[PBEsol] orthorhombic nickel germanide, uniaxial [010] strain of +3%: N(E) within ~0.2 eV of EF = 0.302 states/eV per atom, applied uniaxial stress (σ > 0 for tension) = 3.210 GPa